Simulation summary

## P4S5 [P21/m, #11], -0.75% axial strain in the [001] direction
r2SCAN+D3(BJ) results
first-shell S bond distance (max.): 2.129 Å
⟨ε⊥⟩: 0.208 %

## Cs4Ge3S3 [Fmm2]
r²SCAN results
first-shell S bond distance (max.): 2.517 Å

## TaPt4S10 [C2/m, #12], (100) in-plane biaxial strain of -2%
PBE+D3(BJ) results
first-shell S bond distance (max.): 2.478 Å
out-of-plane strain normal to (100): 1.911 %

## Hf2SSe2Te [Cm, #8], -2.4% axial strain in the [001] direction
PBE+D3(BJ) results
first-shell S bond distance (max.): 2.540 Å
⟨ε⊥⟩: 0.438 %

## NiPS3 [C2/m], +2% uniaxial strain along [100]
PBE+D3(BJ) results
remark: not the ground state
first-shell S bond distance (max.): 2.061 Å
⟨ε⊥⟩: -0.469 %

## SnPtS4 [C2/m, #12], (001) in-plane biaxial strain of -1.5%
PBE+D3(BJ) results
first-shell S bond distance (max.): 2.578 Å
out-of-plane strain normal to (001): 0.880 %

## Mg3ZnCd2S3Se3 [Cm, #8], -3% axial strain in the [010] direction
r²SCAN results
first-shell S bond distance (max.): 2.571 Å
⟨ε⊥⟩: 0.992 %

## WSSe [Pm, #6], (001) in-plane biaxial strain of -1.2%
PBE+D3(BJ) results
first-shell S bond distance (max.): 2.411 Å
out-of-plane strain normal to (001): 0.437 %

## Mo3SnS8 [Imm2, #44], (010) in-plane biaxial strain of +1.5%
PBE+D3(BJ) results
first-shell S bond distance (max.): 2.599 Å
out-of-plane strain normal to (010): -0.730 %

## W2Mo2STe7 [Pm, #6], +2% axial strain in the [100] direction
rev-vdW-DF2 results
first-shell S bond distance (max.): 2.458 Å
⟨ε⊥⟩: -0.406 %

## Ge2Sb2S5 [Cm, #8], (001) in-plane biaxial strain of +1%
r²SCAN results
first-shell S bond distance (max.): 3.337 Å
out-of-plane strain normal to (001): -0.263 %

## MgCd3S2Se2 [Cm], -3% biaxial strain in the (001) plane
GGA-PBEsol results
first-shell S bond distance (max.): 2.556 Å
out-of-plane strain normal to (001): 3.821 %